MACE-MPA-0 (machine-learned potential) run on ScZrCdZn (P4mm) finished: E_form = -0.2 eV atom⁻¹
DFT-r2SCAN run on rhombohedral PbCdS2 (R-3m) finished: E_form = -0.7 eV atom⁻¹
r2SCAN+SOC run on tetragonal ordered Mo2Si0.25Ge0.75 (P422) finished: E_form = 0.0 eV atom⁻¹
DFT-PBEsol run on cubic TiMoZn4 (F-43m) finished: E_form = -0.1 eV atom⁻¹
DFT-PBEsol run on tetragonal CsRb2Au3 (P4/mmm) finished: E_form = -0.1 eV atom⁻¹
DFT-PBEsol run on cubic SrAg5 (F-43m) finished: E_form = -0.1 eV atom⁻¹
OFR2 run on orthorhombic HgSnBiAs (I212121) finished: E_form = 0.1 eV atom⁻¹
DFT-PBEsol run on rhombohedral RbOsF6 (R-3) finished: E_form = -2.2 eV atom⁻¹